{"compound": "rhombohedral Lu2Co7", "space_group": "R-3m, #166", "method": "r²SCAN", "energy of formation [eV per atom]": -0.1}
{"compound": "tetragonal NdPuZn2Sb2O2", "space_group": "P4mm, #99", "method": "r²SCAN", "energy of formation [eV per atom]": -1.8}
{"compound": "monoclinic Pd6As2Se", "space_group": "C2/m, #12", "method": "r²SCAN", "energy of formation [eV per atom]": -0.3}
{"compound": "triclinic CoSb(PO4)2", "space_group": "P-1, #2", "method": "r2SCAN+U", "energy of formation [eV per atom]": -2.0}
{"compound": "orthorhombic HoWC2", "space_group": "Pnma, #62", "method": "r²SCAN", "energy of formation [eV per atom]": -0.4}
{"compound": "C6H9CdCl2N3S", "space_group": "P-1", "method": "r2SCAN+rVV10", "energy of formation [eV per atom]": -0.3}
{"compound": "tetragonal MnPd14Cu", "space_group": "P4/mmm, #123", "method": "r²SCAN", "energy of formation [eV per atom]": -0.1}
{"compound": "orthorhombic Y2SiP", "space_group": "Cmcm, #63", "method": "r²SCAN", "energy of formation [eV per atom]": -1.4}
{"compound": "VPt5Ge", "space_group": "P4/mmm", "method": "r²SCAN", "energy of formation [eV per atom]": -0.5}
{"compound": "orthorhombic Sr3Ni6As4P2", "space_group": "Immm, #71", "method": "r²SCAN", "energy of formation [eV per atom]": -0.8}
{"compound": "C8H12Br2O", "space_group": "P-1", "method": "r2SCAN+rVV10", "energy of formation [eV per atom]": -0.2}
{"compound": "hexagonal Rb4Na2BiP", "space_group": "P-6m2, #187", "method": "r2SCAN+rVV10", "energy of formation [eV per atom]": -0.4}